DFT results

## orthorhombic TiNi2 (space group Cmcm)
MEAM (force field) results
remark: doubtful: it relaxed to a cell whose proportions differ from the given one's by over 8%
lowest zone-center optical phonon frequency (negative if imaginary): 128.1 cm⁻¹

## tetragonal lead(II) oxide, +3% uniaxial strain parallel to [001]
rev-vdW-DF2 results
remark: doubtful: the pseudopotential, basis or grid may have caused an error
strain energy per atom: 0.399 meV atom⁻¹
uniaxial stress (tension positive): 0.434 GPa